Calculated properties

Crystal & Space group & Case & Functional & Remark & Result \\
\hline
monoclinic PdTa$_2$Te$_6$ & C2/m, monoclinic & 2D sheet, 2L & rev-vdW-DF2 & - & DOS within ~0.2 eV of E$_F$ 0.281 states/eV per atom \\
NbNiGe & I4/mmm & (001) surface, 19.3 Å film & optB86b-vdW & - & DOS within ~0.2 eV of E$_F$ 0.707 states/eV per atom \\
orthorhombic La$_2$Ni$_2$Zn(100) surface & Immm, orthorhombic & 4.3 Å slab & HSE06 & - & DOS within ~0.2 eV of E$_F$ 0.983 states/eV per atom \\
monoclinic Hf$_2$TiN$_2$(001) surface & C2/m, monoclinic & 22.5 Å slab & r2SCAN & - & DOS within ~0.2 eV of E$_F$ 0.460 states/eV per atom \\
orthorhombic ScPd$_4$Au & Cmmm, orthorhombic & - & PBEsol & - & DOS within ~0.2 eV of E$_F$ 0.392 states/eV per atom \\
tetragonal W$_2$Al$_5$(100) surface & P4/mbm, tetragonal & 18.2 Å slab & HSE06 & - & DOS within ~0.2 eV of E$_F$ 0.348 states/eV per atom \\
hexagonal Mn$_5$Ir & P$\bar{6}$2m, hexagonal & - & PBEsol & - & DOS within ~0.2 eV of E$_F$ 1.139 states/eV per atom; Hill shear modulus 171.9 GPa; E$_{VRH}$ 438.7 GPa; elastic constant C$_{11}$ 550.1 GPa; elastic constant C$_{12}$ 247.8 GPa; elastic constant C$_{13}$ 179.3 GPa \\
monoclinic V$_2$Mo$_2$C$_3$(001) surface & C2/m, monoclinic & 15.2 Å slab & r2SCAN & - & DOS within ~0.2 eV of E$_F$ 0.564 states/eV per atom \\
VPd7 & I4/mmm & (100) surface, 7.7 Å film & HSE06 & - & DOS within ~0.2 eV of E$_F$ 0.455 states/eV per atom \\
Co$_3$PtNi$_2$ & - & (001)-oriented film, thickness ~10 Å, Ru replacing the outermost Co atoms & PBEsol & doubtful & DOS within ~0.2 eV of E$_F$ 1.440 states/eV per atom \\
Ru2Ni2Cu3 & R3m & - & AM05 & - & DOS within ~0.2 eV of E$_F$ 1.017 states/eV per atom \\
RhPd & P3m1 & (11-20) surface, 9.5 Å film & PBEsol & - & DOS within ~0.2 eV of E$_F$ 1.788 states/eV per atom \\